Task: estimate the SG4 result for MoHf₂Ge₂ [P4/mbm, no. 127].
Answer: density of states within about 0.2 eV of the Fermi energy 0.283 states/eV per atom

Task: estimate the LDA (VWN) result for ScCo2Ga2 [I4/mmm] (on the lattice of YCo2Ga2).
Answer: density of states within about 0.2 eV of the Fermi energy 0.642 states/eV per atom

Task: estimate the PBEsol result for Mn₂CoFe₃ [C2/m, no. 12] (remark: doubtful).
Answer: density of states within about 0.2 eV of the Fermi energy 1.267 states/eV per atom, degree of spin polarisation around EF 0.79 %, G_VRH 148.2 GPa, Young's modulus (Voigt–Reuss–Hill average) 358.5 GPa, largest on-site spin moment 1.536 Bohr magnetons and Poisson's ratio from the Hill-averaged bulk and shear moduli 0.209

Task: estimate the r²SCAN result for ZnNaSb [P4/nmm, no. 129].
Answer: density of states within about 0.2 eV of the Fermi energy 0.084 states/eV per atom

Q: What does PBEsol give for TiIr [P4/mmm]?
A: The density of states within about 0.2 eV of the Fermi energy is 0.978 states/eV per atom and the avg. Fermi velocity vF is 4.304 10⁵ m/s.

Task: estimate the vdW-DF-C09 result for FeTi₂LaO₆ [R3, no. 146].
Answer: density of states within about 0.2 eV of the Fermi energy 0.606 states/eV per atom, degree of spin polarisation around EF -84.46 % and largest on-site spin moment 3.402 Bohr magnetons

Q: What does MS2 give for Sn₃Mg₅ [P4/mmm, no. 123] (in the unit cell of Cd₅Sn₃)?
A: The density of states within about 0.2 eV of the Fermi energy is 0.451 states/eV per atom.

Q: What does LDA (VWN) give for GaTaY [P4/nmm, no. 129]?
A: The density of states within about 0.2 eV of the Fermi energy is 0.718 states/eV per atom.